When AgLi$_3$Sr$_4$Te$_4$F$_4$ [#121] is calculated with vdW-DF-cx (remark: doubtful: it includes the strain energy of another functional's geometry), the mixing energy relative to SrLiTeF and SrAgTeF in the P4/nmm structure is -3.472 meV/atom.

We ran r²SCAN on AgLiSr$_2$Te$_2$F$_2$ [#115] and found that its mixing energy relative to SrLiTeF and SrAgTeF in the P4/nmm structure is -4.921 meV/atom.